DFT results

Task: estimate the mBEEF result for a neutral H interstitial in Pd2InO4 (space group I41/a) (28-atom cell).
Answer: DOS within ~0.4 eV of E_F 0.161 states/eV per atom

Task: estimate the r2SCAN result for Cd substituting for Mg (next to 12 Mg) in Mg3Sc2Ru (space group P4/mmm) (1 in 27).
Answer: DOS within ~0.4 eV of E_F 0.416 states/eV per atom

Q: What does LDA give for Ag substituting for Rh in YRh2Zn3 (space group P6/mmm) (1 in 12)?
A: The DOS within ~0.4 eV of E_F is 0.594 states/eV per atom.

Task: estimate the r2SCAN+D3(BJ) result for the point defect Va_Mo× (next to 4 Mo and 4 W) in W2Mo5 (space group I4/mmm) (35-atom supercell).
Answer: DOS within ~0.4 eV of E_F 0.547 states/eV per atom

Q: What does HSE06 give for Ti4Mo2Ge5 (space group C2/c)?
A: The DOS within ~0.4 eV of E_F is 0.415 states/eV per atom.

Q: What does HISS give for Mo substituting for Ti in Ti3Se4 (space group P63/m) (1 in 12) (remark: doubtful: the average over energy may be far from the value at the Fermi level itself, and can even change the other way)?
A: The DOS within ~0.4 eV of E_F is 0.337 states/eV per atom.

Q: What does PBEsol give for Sr3CaAg8 (space group C2)?
A: The DOS within ~0.4 eV of E_F is 0.391 states/eV per atom and the formation energy referenced to the Imma phases of CaAg2 and SrAg2 is 4.167 meV per atom.

Q: What does OFR2 give for Li substituting for Ga in IrPdCuGa (space group F-43m) (1 in 8)?
A: The DOS within ~0.4 eV of E_F is 0.575 states/eV per atom.

Q: What does BLYP give for the point defect Va_Cu× (site 3 of 3) in AgCu7 (space group Cmmm) (32-atom supercell)?
A: The DOS within ~0.4 eV of E_F is 0.284 states/eV per atom.

Task: estimate the MS1 result for Ni2In3 (space group P-3m1).
Answer: DOS within ~0.4 eV of E_F 0.334 states/eV per atom

Task: estimate the r2SCAN+SOC result for the point defect Sr_La in LaNi2In (space group P6_3/mmc) (1 out of 8).
Answer: DOS within ~0.4 eV of E_F 0.680 states/eV per atom

Task: estimate the r2SCAN+rVV10 result for a neutral Ru vacancy (site 3 of 3) in CrRu5Si4 (space group P4/mmm) (40-atom cell) (remark: not the ground state).
Answer: DOS within ~0.4 eV of E_F 0.391 states/eV per atom, spin polarisation near the Fermi level 46.13 %, total magnetization of the cell 10.51 Bohr magnetons and maximum site-projected spin moment 2.741 Bohr magnetons

Task: estimate the optB86b-vdW result for the point defect S_P in NiAs-type AlP (space group P6_3/mmc) (1 out of 24).
Answer: DOS within ~0.4 eV of E_F 0.121 states/eV per atom

Task: estimate the r2SCAN result for the point defect Va_La× (3-fold site) in La5Ir2Sn (space group Fmmm) (32-atom supercell).
Answer: DOS within ~0.4 eV of E_F 0.884 states/eV per atom

Q: What does r2SCAN+SOC give for MgLaCu (space group P-62m)?
A: The DOS within ~0.4 eV of E_F is 0.818 states/eV per atom.

Task: estimate the SG4 result for the point defect Ta_V (site 4 of 5) in V12AuSi3 (space group Pmmm) (1 out of 24).
Answer: DOS within ~0.4 eV of E_F 1.191 states/eV per atom